{"compound": "As1 La3 S2", "space_group": "Immm", "method": "r²SCAN+rVV10", "number of 5d electrons per lanthanum atom in filled states": 2.0, "number of 4f electrons per lanthanum atom in filled states": 0.2, "centroid of the occupied La 4f PDOS (E_F = 0) [eV]": -2.43, "number of 4s electrons per arsenic atom in filled states": 1.4, "centroid of the occupied As 4s PDOS (E_F = 0) [eV]": -10.64, "number of 4p electrons per arsenic atom in filled states": 3.7}
{"compound": "Au3 Cu1 Ga4 Y2", "space_group": "P-4m2", "method": "r²SCAN", "number of 4d electrons per yttrium atom in filled states": 2.0, "centroid of the occupied Y 4d PDOS (E_F = 0) [eV]": -2.41, "number of 3d electrons per copper atom in filled states": 9.7, "centroid of the occupied Cu 3d PDOS (E_F = 0) [eV]": -3.09, "number of 5d electrons per gold atom in filled states": 9.5, "centroid of the occupied Au 5d PDOS (E_F = 0) [eV]": -5.51}
{"compound": "Ag3 Ca2 Zn4", "space_group": "Fmmm", "method": "r²SCAN", "number of 4d electrons per silver atom in filled states": 9.9, "centroid of the occupied Ag 4d PDOS (E_F = 0) [eV]": -5.25, "number of 3d electrons per zinc atom in filled states": 10, "centroid of the occupied Zn 3d PDOS (E_F = 0) [eV]": -7.49}
{"compound": "Au1 Ga1 Mg1 Y1", "space_group": "F-43m", "method": "r²SCAN", "number of 4p electrons per gallium atom in filled states": 2.8, "centroid of the occupied Ga 4p PDOS (E_F = 0) [eV]": -2.41}
{"compound": "C4H13Cl2N5O2", "space_group": "C2/c", "method": "r²SCAN+rVV10", "number of 2p electrons per carbon atom in filled states": 2.1, "occupied C 2p band center relative to the valence band maximum [eV]": -6.05, "number of 1s electrons per hydrogen atom in filled states": 0.4, "occupied H 1s band center relative to the valence band maximum [eV]": -7.45, "number of 2p electrons per oxygen atom in filled states": 5.0, "occupied O 2p band center relative to the valence band maximum [eV]": -4.49}
{"compound": "B4 Fe1 U1", "space_group": "Pbam", "method": "r²SCAN", "number of 2p electrons per boron atom in filled states": 2.4, "centroid of the occupied B 2p PDOS (E_F = 0) [eV]": -4.60}
{"compound": "F6 Ti1 Tl1 V1", "space_group": "C2/c", "method": "r²SCAN+U", "number of 3d electrons per vanadium atom in filled states": 3.4, "occupied V 3d band center relative to the valence band maximum [eV]": -0.72, "number of 2p electrons per fluorine atom in filled states": 5.6, "occupied F 2p band center relative to the valence band maximum [eV]": -6.28}
{"compound": "C4H6N4O2", "space_group": "Cmcm", "method": "r²SCAN+rVV10", "number of 2p electrons per carbon atom in filled states": 2.1, "occupied C 2p band center relative to the valence band maximum [eV]": -6.25, "number of 1s electrons per hydrogen atom in filled states": 0.6, "occupied H 1s band center relative to the valence band maximum [eV]": -7.27, "number of 2p electrons per oxygen atom in filled states": 4.7, "occupied O 2p band center relative to the valence band maximum [eV]": -3.18}
{"compound": "Ti5MnGa2", "space_group": "I4/mmm", "method": "r²SCAN", "number of 3d electrons per titanium atom in filled states": 2.9, "centroid of the occupied Ti 3d PDOS (E_F = 0) [eV]": -1.55, "number of 3d electrons per manganese atom in filled states": 5.8, "centroid of the occupied Mn 3d PDOS (E_F = 0) [eV]": -1.86, "number of 4s electrons per gallium atom in filled states": 1.2, "centroid of the occupied Ga 4s PDOS (E_F = 0) [eV]": -6.89}
{"compound": "Al5 Co1 Ta1", "space_group": "P4/mmm", "method": "r²SCAN", "number of 5d electrons per tantalum atom in filled states": 4.4, "centroid of the occupied Ta 5d PDOS (E_F = 0) [eV]": -2.98, "number of 3d electrons per cobalt atom in filled states": 8.2, "centroid of the occupied Co 3d PDOS (E_F = 0) [eV]": -2.21, "number of 3p electrons per aluminum atom in filled states": 2.2, "centroid of the occupied Al 3p PDOS (E_F = 0) [eV]": -4.33}
{"compound": "La2ScTiO6", "space_group": "P21/c", "method": "r²SCAN+U", "number of 5d electrons per lanthanum atom in filled states": 1.2, "occupied La 5d band center relative to the valence band maximum [eV]": -5.18, "number of 4f electrons per lanthanum atom in filled states": 0.2, "occupied La 4f band center relative to the valence band maximum [eV]": -4.21, "number of 3d electrons per scandium atom in filled states": 1.2, "occupied Sc 3d band center relative to the valence band maximum [eV]": -5.19}
{"compound": "Bi1 La7 S5", "space_group": "Cmcm", "method": "r²SCAN+rVV10", "number of 6p electrons per bismuth atom in filled states": 3.6, "centroid of the occupied Bi 6p PDOS (E_F = 0) [eV]": -2.51, "number of 3p electrons per sulfur atom in filled states": 4.4, "centroid of the occupied S 3p PDOS (E_F = 0) [eV]": -4.60}
{"compound": "Nb1 Rh1 Ta1 Ti1", "space_group": "P4mm", "method": "r²SCAN", "number of 3d electrons per titanium atom in filled states": 2.8, "centroid of the occupied Ti 3d PDOS (E_F = 0) [eV]": -1.64, "number of 5d electrons per tantalum atom in filled states": 3.9, "centroid of the occupied Ta 5d PDOS (E_F = 0) [eV]": -2.55, "number of 4d electrons per niobium atom in filled states": 4.4, "centroid of the occupied Nb 4d PDOS (E_F = 0) [eV]": -1.83}
{"compound": "Pd8Sb2As", "space_group": "C2/m", "method": "r²SCAN", "number of 4s electrons per arsenic atom in filled states": 1.6, "centroid of the occupied As 4s PDOS (E_F = 0) [eV]": -12.31, "number of 4p electrons per arsenic atom in filled states": 3.5, "centroid of the occupied As 4p PDOS (E_F = 0) [eV]": -4.94}
{"compound": "Cu1 Ga2 La1 Pd4", "space_group": "R-3m", "method": "r²SCAN", "number of 3d electrons per copper atom in filled states": 9.8, "centroid of the occupied Cu 3d PDOS (E_F = 0) [eV]": -2.61, "number of 4s electrons per gallium atom in filled states": 1.2, "centroid of the occupied Ga 4s PDOS (E_F = 0) [eV]": -6.98, "number of 4p electrons per gallium atom in filled states": 2.2, "centroid of the occupied Ga 4p PDOS (E_F = 0) [eV]": -3.37}
{"compound": "Ag1 Ir1 O4", "space_group": "P-1", "method": "r²SCAN", "number of 4d electrons per silver atom in filled states": 9.6, "centroid of the occupied Ag 4d PDOS (E_F = 0) [eV]": -2.85, "number of 5d electrons per iridium atom in filled states": 6.3, "centroid of the occupied Ir 5d PDOS (E_F = 0) [eV]": -4.67, "number of 2p electrons per oxygen atom in filled states": 4.7, "centroid of the occupied O 2p PDOS (E_F = 0) [eV]": -4.54}
{"compound": "SrLaI4", "space_group": "C2/c", "method": "r²SCAN+rVV10", "number of 5d electrons per lanthanum atom in filled states": 2.1, "number of 4f electrons per lanthanum atom in filled states": 0.2, "centroid of the occupied La 4f PDOS (E_F = 0) [eV]": -2.70, "number of 5p electrons per iodine atom in filled states": 5.5, "centroid of the occupied I 5p PDOS (E_F = 0) [eV]": -5.11}
{"compound": "Ga1 Ir5", "space_group": "Cmmm", "method": "r²SCAN", "number of 5d electrons per iridium atom in filled states": 7.9, "centroid of the occupied Ir 5d PDOS (E_F = 0) [eV]": -3.65, "number of 4s electrons per gallium atom in filled states": 1.1, "centroid of the occupied Ga 4s PDOS (E_F = 0) [eV]": -8.09, "number of 4p electrons per gallium atom in filled states": 2.3, "centroid of the occupied Ga 4p PDOS (E_F = 0) [eV]": -4.98}
{"compound": "Mo1 Ni1 Pt1 Rh1", "space_group": "I-4m2", "method": "r²SCAN", "number of 5d electrons per platinum atom in filled states": 8.8, "centroid of the occupied Pt 5d PDOS (E_F = 0) [eV]": -4.38}
{"compound": "C14H15N5S", "space_group": "P-1", "method": "r²SCAN+rVV10", "number of 3p electrons per sulfur atom in filled states": 3.9, "occupied S 3p band center relative to the valence band maximum [eV]": -4.01}
{"compound": "C3H6F3O3SSe2", "space_group": "P-1", "method": "r²SCAN+rVV10", "number of 2p electrons per carbon atom in filled states": 2.7, "occupied C 2p band center relative to the valence band maximum [eV]": -5.14, "number of 1s electrons per hydrogen atom in filled states": 0.7, "occupied H 1s band center relative to the valence band maximum [eV]": -5.80, "number of 2p electrons per oxygen atom in filled states": 4.8, "occupied O 2p band center relative to the valence band maximum [eV]": -3.14}
{"compound": "Bi1 Sb2", "space_group": "C2/m", "method": "r²SCAN+rVV10", "number of 6s electrons per bismuth atom in filled states": 1.9, "centroid of the occupied Bi 6s PDOS (E_F = 0) [eV]": -10.99, "number of 6p electrons per bismuth atom in filled states": 3.1, "centroid of the occupied Bi 6p PDOS (E_F = 0) [eV]": -2.76, "number of 5s electrons per antimony atom in filled states": 1.8, "centroid of the occupied Sb 5s PDOS (E_F = 0) [eV]": -9.33}
{"compound": "Cl6 Ge1 In1 Tl1", "space_group": "P312", "method": "r²SCAN+rVV10", "number of 6s electrons per thallium atom in filled states": 2.0, "occupied Tl 6s band center relative to the valence band maximum [eV]": -3.24, "number of 6p electrons per thallium atom in filled states": 0.7, "number of 5s electrons per indium atom in filled states": 0.8, "occupied In 5s band center relative to the valence band maximum [eV]": -7.12, "number of 5p electrons per indium atom in filled states": 1.4}
{"compound": "C4H6Cl2CuN2O2", "space_group": "Pc", "method": "r²SCAN+rVV10", "number of 3d electrons per copper atom in filled states": 9.3, "occupied Cu 3d band center relative to the valence band maximum [eV]": -2.10, "number of 2p electrons per carbon atom in filled states": 2.4, "occupied C 2p band center relative to the valence band maximum [eV]": -5.80, "number of 2p electrons per oxygen atom in filled states": 4.8, "occupied O 2p band center relative to the valence band maximum [eV]": -4.47}
{"compound": "MgZrIrCu", "space_group": "F-43m", "method": "r²SCAN", "number of 4d electrons per zirconium atom in filled states": 3.3, "centroid of the occupied Zr 4d PDOS (E_F = 0) [eV]": -2.77, "number of 5d electrons per iridium atom in filled states": 8.2, "centroid of the occupied Ir 5d PDOS (E_F = 0) [eV]": -2.92, "number of 3d electrons per copper atom in filled states": 9.7, "centroid of the occupied Cu 3d PDOS (E_F = 0) [eV]": -3.39}
{"compound": "BeTe", "space_group": "P-3m1", "method": "r²SCAN+rVV10", "number of 5s electrons per tellurium atom in filled states": 1.5, "occupied Te 5s band center relative to the valence band maximum [eV]": -11.08, "number of 5p electrons per tellurium atom in filled states": 4.1, "occupied Te 5p band center relative to the valence band maximum [eV]": -2.90}
{"compound": "Cu1 Ir1 Sc1 Zr1", "space_group": "F-43m", "method": "r²SCAN", "number of 3d electrons per copper atom in filled states": 9.7, "centroid of the occupied Cu 3d PDOS (E_F = 0) [eV]": -3.37}
{"compound": "Ca2 Ge1 Mn1 O6", "space_group": "P21/c", "method": "r²SCAN+U", "number of 2p electrons per oxygen atom in filled states": 5.1, "occupied O 2p band center relative to the valence band maximum [eV]": -2.14}
{"compound": "Ba4 La2 O12 Ru1 Sb1", "space_group": "C2/m", "method": "r²SCAN", "number of 2p electrons per oxygen atom in filled states": 5.0, "occupied O 2p band center relative to the valence band maximum [eV]": -2.15}
{"compound": "Cu8 In3 Y1", "space_group": "R3m", "method": "r²SCAN", "number of 4d electrons per yttrium atom in filled states": 2.4, "centroid of the occupied Y 4d PDOS (E_F = 0) [eV]": -2.84, "number of 3d electrons per copper atom in filled states": 9.7, "centroid of the occupied Cu 3d PDOS (E_F = 0) [eV]": -3.09, "number of 5s electrons per indium atom in filled states": 1.2, "centroid of the occupied In 5s PDOS (E_F = 0) [eV]": -5.91}
{"compound": "Al1 Pd6 Te1", "space_group": "P4/mmm", "method": "r²SCAN", "number of 4d electrons per palladium atom in filled states": 9.3, "centroid of the occupied Pd 4d PDOS (E_F = 0) [eV]": -2.86, "number of 3p electrons per aluminum atom in filled states": 1.9, "centroid of the occupied Al 3p PDOS (E_F = 0) [eV]": -4.08, "number of 5s electrons per tellurium atom in filled states": 1.8, "centroid of the occupied Te 5s PDOS (E_F = 0) [eV]": -12.43}
{"compound": "AuNb4Te8", "space_group": "R-3m", "method": "r²SCAN+rVV10", "number of 5d electrons per gold atom in filled states": 9.8, "centroid of the occupied Au 5d PDOS (E_F = 0) [eV]": -3.99, "number of 4d electrons per niobium atom in filled states": 4.3, "centroid of the occupied Nb 4d PDOS (E_F = 0) [eV]": -2.52, "number of 5s electrons per tellurium atom in filled states": 1.8, "centroid of the occupied Te 5s PDOS (E_F = 0) [eV]": -11.59}